r2SCAN+rVV10 run on free-standing (100) slab of monoclinic (P21/c) Hf0.5Zr0.5O2 with 6 cation layers, Hf and Zr in alternate planes, with 1 × (3 O replaced by 2 N) on each face per 27 Å² cell (remark: not checked against measurements) finished: surface stress along the 5.21 Å cell edge (tensile positive) = -3.32 N/m, surface stress in the in-plane direction orthogonal to the 5.21 Å edge of the surface cell (positive values tensile) = -2.81 N/m, shear surface stress abs(f_12) (axis 1 along the 5.21 Å lattice vector) = 0.00 N/m